Computed values

With DFT-r2SCAN, we obtain for orthorhombic O6Os2Ra (P2_12_12_1) a bulk modulus of 107 GPa.
With DFT-r2SCAN, we obtain for tetragonal C2TiU2 (I4/mmm) a largest atomic moment of 1.41 μB, a magnetisation of 0.00 T, a size of the spin polarisation at Fermi level of 0.00 % and a lead of parallel spins over the best other order of -19 meV per magnetic atom.
Calculations on hexagonal HNZr (P-62m) with DFT-r2SCAN yield a density of 6.48 g/cm³, an energy above competing phases of -60 meV/atom and a cohesive energy of 5.63 eV/atom.
Calculations on monoclinic BCCeCsO6 (P2/c) with r2SCAN+rVV10 yield a bulk modulus of 63 GPa.